{"formula": "Sn4Ge2STe5", "sg": "P3m1", "xc": "r2SCAN", "CBM effective mass [m_0]": 0.28}
{"formula": "VMnIrRh", "sg": "Pmmm", "case": "+3% biaxial strain in the (001) plane", "xc": "PBEsol", "remark": "doubtful", "N(E) within ~0.2 eV of E_F [states/eV per atom]": 0.910, "Fermi-surface average of v_F [10⁵ m/s]": 3.938, "spin polarisation near the Fermi level [%]": -26.52, "highest spin magnetic moment among all atomic sites [μ_B]": 2.219, "MAE (positive for easy axis) [meV atom⁻¹]": -0.329, "uniaxial magnetocrystalline anisotropy constant K_u (positive for easy axis) [MJ/m³]": -3.968}
{"formula": "ZrVS2", "sg": "Pmma", "case": "on the lattice of ZrTiS2", "xc": "PBEsol", "N(E) within ~0.2 eV of E_F [states/eV per atom]": 0.786, "spin polarisation near the Fermi level [%]": 21.95, "highest spin magnetic moment among all atomic sites [μ_B]": 0.507}
{"formula": "Sr2CuZn2Sb3", "sg": "P63/mmc", "case": "at 1.5 GPa", "xc": "r2SCAN", "volume change [%]": -2.838}
{"formula": "Hf2MoS6", "sg": "R-3", "case": "at 2 GPa", "xc": "LDA", "magnetic moment per atom [μ_B/atom]": 0.12}
{"formula": "TiCo5", "sg": "F-43m", "case": "on the lattice of HfCo5", "xc": "PBEsol", "remark": "doubtful", "N(E) within ~0.2 eV of E_F [states/eV per atom]": 1.236, "spin polarisation near the Fermi level [%]": -70.33, "Hill shear modulus [GPa]": 84.07, "Young's modulus (Voigt–Reuss–Hill average) [GPa]": 216.4, "single-crystal elastic constant C11 [GPa]": 262.1, "single-crystal elastic constant C12 [GPa]": 123.1}
{"formula": "Ni2AuZn", "sg": "I4/mmm", "xc": "AM05", "remark": "doubtful: it includes the strain energy of another functional's geometry", "ΔH_f [eV/atom]": -0.09}
{"formula": "C11H12FIN4O3", "sg": "P1", "xc": "HSE06+D3", "calculated E_g (direct) [eV]": 4.135, "reciprocal of the direction-averaged inverse hole effective mass [m_0]": 2.507}